{"compound": "InP", "system": "(110)-cut slab, t ≈ 8 Å, outermost P atoms replaced with As", "method": "PBE", "valence band maximum below the vacuum level [eV]": 4.80}
{"compound": "NaH2OCl", "space_group": "Cmcm, orthorhombic", "method": "SevenNet-0 (machine-learned potential)", "average volume per atom [Å^3/atom]": 14.5}